DFT results

When C3Cl3N3 (C2/c, monoclinic) (P = 4 GPa) is calculated with HSE06+D3, the longest distance from N to its first shell of neighbours is 1.323 Å and the change in volume is -20.16 %.

We ran DFT (r2SCAN) on Cu4As6N12O (I-43m, cubic) and found that its calculated band gap is 0.00 eV.

Experiment gives unstrained LiIO3 (P63) a static permittivity of 6.6 (for longitudinal-wave transducer element). When hexagonal lithium iodate (+2% [0001] uniaxial strain, lateral dimensions fixed) is calculated with DFT (PBEsol), the static dielectric constant is 8.7.

We ran DFT (r2SCAN) on ZrAu4 (I4/m, tetragonal) (+2% biaxial strain parallel to (001)) and found that its strain normal to the (001) plane is -3.167 %.

When AuGaTe2 (I-42d, tetragonal) is calculated with DFT (PBEsol), the shear modulus (Hill average) is 20.57 GPa, the Young's modulus (Hill average) is 54.96 GPa, the elastic constant C11 is 73.98 GPa, the elastic constant C12 is 47.91 GPa, the elastic constant C13 is 47.18 GPa and the elastic constant C33 is 70.96 GPa.

We ran MN15-L on Cu2Al3 (P-3m1, trigonal) (+0.8% biaxial strain parallel to (10-10)) and found that its density of states within about 0.2 eV of the Fermi level is 0.218 states/eV per atom.

When PbCd2Te3 (P3m1, trigonal) is calculated with DFT (r2SCAN) (remark: doubtful), the hole mass (harmonic mean over directions) is 0.890 m_e.

We ran SevenNet-0 (machine-learned potential) on SrMg4Ge3 (P4/mmm) and found that its elastic constant C44 is 18.85 GPa, its Poisson's ratio (Hill average) is 0.324, its longitudinal speed of sound in a polycrystal is 4.460 km/s, its transverse speed of sound in a polycrystal is 2.277 km/s and its elastic Debye temperature is 266.9 K.

We ran MACE-MPA-0 (machine-learned potential) on γ-TiAl (P4/mmm) (+1% uniaxial strain along [001]) and found that its volume is 16.2 Å³ per atom.

We ran optB88-vdW on C10H5ClO3 (P-1, triclinic) (remark: doubtful) and found that its hole mass (harmonic mean over directions) is 6.747 m_e.

When LaPd4Al2 (I4/mmm, tetragonal) is calculated with DFT (PBEsol), the volume is 16.9 Å³ per atom.

When AgCu2PTe4 (I-42m) is calculated with hybrid DFT (HSE06), the calculated smallest direct gap is 0.676 eV.

When ScGe3S6H3 (R3m, rhombohedral) is calculated with DFT (r2SCAN), the density is 2.338 g/cm³, the mean distance to the nearest neighbour is 1.811 Å, the lattice constant a is 13.74 Å, the lattice constant c is 5.968 Å and the mean distance from the S site to its first shell of neighbours is 1.752 Å.

When AgAu3Al4O8 (Imm2, orthorhombic) is calculated with DFT (PBEsol), the electron effective mass is 0.60 electron masses.

We ran DFT (PBEsol) on Ga3BN2P2 (Pm) (on the lattice of Ga3BN2As2) and found that its density of states within about 0.2 eV of the Fermi level is 0.220 states/eV per atom.

We ran PET-MAD-S 1.6 (machine-learned potential) on ordered AlAs0.8Sb0.2 (Imm2, orthorhombic) and found that its bulk modulus is 63 GPa.

We ran DFT (r2SCAN) on LiIBr2 (P63/mmc, hexagonal) and found that its volume is 31.3 Å³ per atom.

We ran revTPSS on Cu3AsCl3 (Pm, monoclinic) (remark: doubtful: it includes the strain energy of another functional's geometry) and found that its formation energy is -0.22 eV per atom.

We ran DFT (LDA) on ordered AlAs0.75Sb0.25 (R3m, rhombohedral) (+2% [0001] uniaxial strain, lateral dimensions fixed) and found that its calculated smallest direct gap is 0.527 eV.

When Pd3Pt2Ni3 (R3m, rhombohedral) is calculated with PET-OMat-S (machine-learned potential), the volume is 13.9 Å³ per atom.

When FePdNi (C2/m, monoclinic) is calculated with DFT (PBEsol), the formation energy is -0.03 eV per atom.

We ran DFT (PBEsol) on WMn2B4 (Immm, orthorhombic) (+3% biaxial strain parallel to (010)) and found that its magnetic moment is 0.49 μB per atom.

When C2H3InClN (P21/m, monoclinic) (P = 0.5 GPa) is calculated with r2SCAN+D3(BJ), the calculated band gap is 0.71 eV.

When BaCu4P2 (R-3m, rhombohedral) (-1% biaxial strain parallel to (0001)) is calculated with DFT (r2SCAN), the calculated band gap is 0.00 eV.